DFT results

r2SCAN meta-GGA predicts that RuMnZrHf (P4mm, No. 99) has a DOS at EF with SOC of 0.74 per eV per atom and a cohesive energy with SOC of 5.62 eV/atom.
r2SCAN+U predicts that LiMn3(HSeO3)6(SeO3)2 (R-3) has a Bader volume averaged over Li sites of 3.2 Å3, a Bader volume averaged over Mn sites of 8.0 Å3, a Bader volume averaged over H sites of 1.5 Å3, a Bader volume averaged over Se sites of 16.3 Å3 and a Bader volume averaged over O sites of 15.4 Å3.
r2SCAN meta-GGA predicts that HgTl (Pm-3m) has an average partial charge on mercury by Bader partitioning of -0.24 e and an average partial charge on thallium by Bader partitioning of 0.24 e.
r2SCAN meta-GGA gives InZrHf (I4mm, No. 107) a computed energy gap of 0.00 eV.
r2SCAN+rVV10 shifted to the HSE06 gap predicts that C10H8O4 (P-1) has a computed absorption onset energy minus bandgap of 0.31 eV, an absorption threshold for vertical transitions at α = 10 μm⁻¹ of 3.32 eV, an absorption coefficient at 589 nm from direct transitions of 0.00 per μm and an ideal PCE at 0.5 μm absorber thickness (direct transitions only) of 4.4 %.
r2SCAN meta-GGA gives ordered NiGa₀.₅Al₀.₅ (P4/mmm, No. 123) a worst-axis ρ0λ of 7.84 ×10⁻¹⁶ Ω m².
r2SCAN meta-GGA predicts that PtCu2Zn8 (Imm2) has a NN Cu–Zn separation of 2.44 Å, a nearest-neighbour Zn–Zn distance of 2.52 Å and a NN Pt–Zn separation of 2.61 Å.
r2SCAN meta-GGA predicts that PdIr₂CoLa₆ (R3, No. 146) has a principal EFG component Vzz at the Co site of -1.92 ×10²¹ V/m², a (Vxx − Vyy)/Vzz at the Co site of 0.00, an unsigned quadrupole coupling constant (QCC) of Co of 19.5 MHz, a position of the highest-frequency peak in the cobalt NQR spectrum of 4.18 MHz, a principal EFG component Vzz at the Pd site of -6.63 ×10²¹ V/m² and a (Vxx − Vyy)/Vzz at the Pd site of 0.00.